With PBEsol, we obtain for neutral Rh_Ni in orthorhombic NiRhIrHf (space group Pmmm, No. 47) (32-atom cell) a density of states within about 0.4 eV of the Fermi level of 0.838 states/eV per atom.

With HSE06, we obtain for N substituting for O in LaRu4Cu3O12 (space group Im-3) (1 in 24) (remark: doubtful: the cells may differ in a second way, such as a distortion that only some of them made, so their differences needn't come from the stated change) a density of states within about 0.4 eV of the Fermi level of 0.273 states/eV per atom.

With r2SCAN, we obtain for neutral V_Si (next to 3 Ru and 6 Zr) in monoclinic RuZrSi (space group Cc, No. 9) (36-atom cell) a density of states within about 0.4 eV of the Fermi level of 0.468 states/eV per atom.

Calculations on monoclinic Ni₇Sc₃P₄ (space group C2/m, No. 12) with rMS-RPBEl yield a density of states within about 0.4 eV of the Fermi level of 0.589 states/eV per atom.

With HSE06, we obtain for Ta4V3Rh (space group P4/mmm) a density of states within about 0.4 eV of the Fermi level of 0.863 states/eV per atom.

Calculations on neutral Bᵢ in rhombohedral MoHf₂Ti₂C₅ (space group R-3m, No. 166) (40-atom cell) with r²SCAN+SOC yield a density of states within about 0.4 eV of the Fermi level of 0.260 states/eV per atom.

With vdW-DF-cx, we obtain for CaMgNi2In4 (space group Amm2) a density of states within about 0.4 eV of the Fermi level of 0.439 states/eV per atom.

With MN15-L, we obtain for neutral V_Nb in cubic GaCr₄Nb (space group F-43m, No. 216) (24-atom cell) a density of states within about 0.4 eV of the Fermi level of 0.777 states/eV per atom.

Calculations on orthorhombic ordered Hf₀.₅Zr₂.₅GaO (space group Amm2, No. 38) with HSE06 yield a density of states within about 0.4 eV of the Fermi level of 0.409 states/eV per atom and an energy of mixing from Zr3GaO and Hf3GaO in the Cmcm structure of -1.594 meV/atom.

Calculations on monoclinic ordered Cs₀.₅K₀.₅PbBi (space group Cm, No. 8) with r²SCAN+rVV10 yield a density of states within about 0.4 eV of the Fermi level of 0.103 states/eV per atom.

Calculations on Au_Cu (5-fold site) in tetragonal Cu₃MnSr₂As₄ (space group P-4m2, No. 115) (6.67% Au) with r2SCAN (remark: not the ground state; doubtful) yield a density of states within about 0.4 eV of the Fermi level of 0.230 states/eV per atom.

With r²SCAN+rVV10, we obtain for Fe_Ga (site 3 of 8) in monoclinic Ga₈N₃P₃Sb₂ (space group Cm, No. 8) (12.5% Fe) a density of states within about 0.4 eV of the Fermi level of 0.116 states/eV per atom, a spin polarisation near the Fermi level of -28.91 %, a net spin moment of the cell of 3.776 μB and a largest spin moment on one atom of 3.180 μB.

Calculations on a neutral O vacancy (site 2 of 2) in Rh2MoO6 (space group P42/mnm) (36-atom cell) with SG4 yield a density of states within about 0.4 eV of the Fermi level of 0.351 states/eV per atom.

With PBEsol, we obtain for In substituting for Ag in AgSn5 (space group Fmmm) (1 in 4) a density of states within about 0.4 eV of the Fermi level of 0.484 states/eV per atom.

Calculations on O substituting for N (site 2 of 4) in Ta3Nb4C3N4 (space group P3m1) (8.33% O) with r²SCAN-L yield a density of states within about 0.4 eV of the Fermi level of 0.443 states/eV per atom.

With mTASK, we obtain for Cd_Ge in hexagonal Y₅Ge₃ (space group P6₃/mcm, No. 193) (1 in 12) a density of states within about 0.4 eV of the Fermi level of 0.405 states/eV per atom.

With TM, we obtain for neutral V_As (4-fold site) in monoclinic PdYAs₂ (space group C2/m, No. 12) (32-atom cell) (remark: doubtful: the cells may differ in a second way, such as a distortion that only some of them made, so their differences needn't come from the stated change) a density of states within about 0.4 eV of the Fermi level of 0.614 states/eV per atom.

Calculations on neutral V_Zr in tetragonal GaZnZr₄ (space group P4/mcc, No. 124) (24-atom cell) with TM yield a density of states within about 0.4 eV of the Fermi level of 1.119 states/eV per atom.

With r2SCAN, we obtain for Be substituting for Pt in L12 Pt3Sn (space group Pm-3m) (8.33% Be) a density of states within about 0.4 eV of the Fermi level of 0.342 states/eV per atom.

Calculations on monoclinic Al₈Mo₂Ti (space group Cm, No. 8) with r²SCAN+rVV10 yield a density of states within about 0.4 eV of the Fermi level of 0.405 states/eV per atom.

With optPBE-vdW, we obtain for Ti_Fe in CuAl2-type Sn₂Fe (12.5% Ti) (remark: not the ground state) a density of states within about 0.4 eV of the Fermi level of 0.692 states/eV per atom, a spin polarisation near the Fermi level of -25.18 %, a net spin moment of the cell of 11.26 μB and a largest spin moment on one atom of 2.040 μB.

With SG4, we obtain for neutral V_P (next to 4 Ga) in trigonal ordered Ga₃.₅Al₀.₅N₃P (space group P3m1, No. 156) (48-atom cell) a density of states within about 0.4 eV of the Fermi level of 0.088 states/eV per atom.

With PBEsol, we obtain for a neutral La-on-Y antisite in Mg5LaY2 (space group I4/mmm) (40-atom cell) a density of states within about 0.4 eV of the Fermi level of 0.815 states/eV per atom.

Calculations on Pt3Te8 (space group R-3) with OFR2 yield a density of states within about 0.4 eV of the Fermi level of 0.489 states/eV per atom.

Calculations on neutral V_Ti in rhombohedral Ti₂GeN (space group R-3m, No. 166) (28-atom cell) with PBEsol yield a density of states within about 0.4 eV of the Fermi level of 0.577 states/eV per atom.

With r2SCAN, we obtain for Li_Zn (site 1 of 3) in orthorhombic Zn₄La₂MgSi₃ (space group C222, No. 21) (1 in 12) a density of states within about 0.4 eV of the Fermi level of 0.256 states/eV per atom.

With rev-vdW-DF2, we obtain for Sr_Ba in hexagonal GaPdBa (space group P6₃/mmc, No. 194) (12.5% Sr) a density of states within about 0.4 eV of the Fermi level of 0.763 states/eV per atom.

Calculations on Ca_Ti in NiAs-type TiSe (space group P6₃/mmc, No. 194) (1 in 18) with HSE06 yield a density of states within about 0.4 eV of the Fermi level of 0.476 states/eV per atom.

With HSE06, we obtain for monoclinic GaFe₅ (space group C2/m, No. 12) a density of states within about 0.4 eV of the Fermi level of 0.397 states/eV per atom, a spin polarisation near the Fermi level of -40.73 % and a largest spin moment on one atom of 3.088 μB.

Calculations on Al_Ni (site 2 of 5) in monoclinic Ni₈PtCoMn₂ (space group P2/m, No. 10) (6.25% Al) with r2SCAN yield a density of states within about 0.4 eV of the Fermi level of 0.781 states/eV per atom, a spin polarisation near the Fermi level of -49.97 %, a net spin moment of the cell of 29.04 μB and a largest spin moment on one atom of 3.647 μB.

With PBEsol, we obtain for neutral V_Au (10-fold site) in orthorhombic Sn₂CuAu₈ (space group Immm, No. 71) (33-atom cell) a density of states within about 0.4 eV of the Fermi level of 0.342 states/eV per atom.

With r²SCAN+D3(BJ)-ATM, we obtain for Nb3Rh7 (space group P-1) a density of states within about 0.4 eV of the Fermi level of 0.641 states/eV per atom.